rev-vdW-DF2 gives rhombohedral CdHgSeTe(112̄0) (space group R3m, no. 160) (6.7 Å thin film) (remark: doubtful: it includes the strain energy of another functional's geometry) a surface energy of 0.3 J/m².
r2SCAN gives a neutral Sc vacancy (site 1 of 2) in cubic Sc2O3 (space group Ia-3) (40-atom cell) a computed widest gap near the Fermi level of 3.755 eV and a computed gap between filled and empty levels of 0.339 eV. Experimentally, undoped Sc2O3 (cubic, Ia-3) has a band gap of 6.0 eV.
LDA predicts that trigonal HfMoCO (space group P3m1, no. 156) has a density of states within about 0.4 eV of the Fermi level of 0.421 states/eV per atom.
HSE06@PBE gives a two-dimensional structure of monoclinic ordered W₀.₅Mo₀.₅Se₂ (space group C2/m, no. 12) (1-layer slab) an ionization potential of 5.3 eV.
PBEsol predicts that spinel zinc indate (space group Fd3̄m, no. 227) has an energy of formation of -1.6 eV per atom.
PBE predicts that the (0001) surface of Li2MnO2 (space group P-3m1) (10.5 Å film) (remark: doubtful: it includes the strain energy of another functional's geometry) has a surface energy of 0.4 J/m².
r2SCAN predicts that a (112̄0) slab of HfSiC₂ (≈10-Å-thick layer with the outermost Hf substituted by Ti, indices in the ordered crystal's lattice basis) has an electron affinity of 3.4 eV.
r2SCAN predicts that orthorhombic TiNbO₄(100) (space group Cmmm, no. 65) (13.2 Å thin film) has a work function of 4.8 eV.
PBEsol gives the (10-10) surface of LiAg (space group P63/mmc) (10.2 Å film) a work function of 3.4 eV.
PBEsol predicts that the (001) surface of β-MoB (space group Cmcm) (7.7 Å film) has a computed band gap of 0.0 eV. In the lab, bulk MoB (β, Cmcm) shows a band gap of 0 eV (metallic, no gap).
rev-vdW-DF2 gives tetragonal PbGe₃Se₄ (space group I4/mmm, no. 139) a density of 6.360 g/cm³, a mean distance to the nearest neighbour of 2.831 Å, a lattice constant a of 5.800 Å, a lattice constant c of 11.50 Å, a mean distance from Pb to its 6 nearest neighbours of 2.934 Å and a mean distance from Ge to its 6 nearest neighbours of 2.879 Å.
PBEsol predicts that rhombohedral Al₇P₃As₂Sb₂ (space group R3m, no. 160) has a computed widest gap near the Fermi level of 0.241 eV and a computed gap between filled and empty levels of 0.241 eV.